First-principles data

Mg4AsBr3Cl2 in P-62m, No. 189 | r2SCAN | elastic constant C44: 17.21 GPa | energy of mixing from Mg4AsCl5 and Mg4AsBr5 in the P-62m structure: -6.215 meV/atom | Poisson's ratio (Hill average): 0.343 | longitudinal speed of sound in a polycrystal: 4.077 km/s | transverse speed of sound in a polycrystal: 1.993 km/s | elastic Debye temperature: 223.8 K
CuOsZr2 in P4/mmm, No. 123 | MACE-MPA-0 (machine-learned potential) | elastic constant C44: 57.17 GPa | Poisson's ratio (Hill average): 0.348 | longitudinal speed of sound in a polycrystal: 4.691 km/s | transverse speed of sound in a polycrystal: 2.265 km/s | elastic Debye temperature: 290.7 K